Computed values

crystal & symmetry & system & theory & remark & result \\
\hline
baddeleyite (zirconia) & - & $\mathrm{F_{O}}$–$\mathrm{Ge_{Zr}}$, charge 0, spin 1/2, on the O site with 3 Zr at a mean 2.09 Å, about C1 symmetry & PBEsol on HSE06 geometries & this charge is never the stable one & net unpaired spin on all fluorine atoms combined 0.04 electrons; net unpaired spin on all germanium atoms combined 0.42 electrons; net unpaired spin on all oxygen atoms combined 0.47 electrons; net unpaired spin on all zirconium atoms combined 0.07 electrons \\
HfSiO4 & I41/amd & F on O's site next to Ti on Hf's site, charge 0, spin 1/2, about Cs symmetry & r²SCAN on HSE06 geometries & - & net unpaired spin on all fluorine atoms combined 0.02 electrons; net unpaired spin on all hafnium atoms combined 0.01 electrons; net unpaired spin on all oxygen atoms combined 0.05 electrons; net unpaired spin on all silicon atoms combined 0.00 electrons; net unpaired spin on all titanium atoms combined 0.92 electrons \\
monoclinic HfO2 & P21/c & F on O's site next to Ti on Hf's site, charge -1, spin 1, on the O site with 3 Hf at a mean 2.08 Å, about C1 symmetry & HSE06 & - & net unpaired spin on all fluorine atoms combined 0.04 electrons; net unpaired spin on all hafnium atoms combined 0.08 electrons; net unpaired spin on all oxygen atoms combined 0.23 electrons; net unpaired spin on all titanium atoms combined 1.65 electrons \\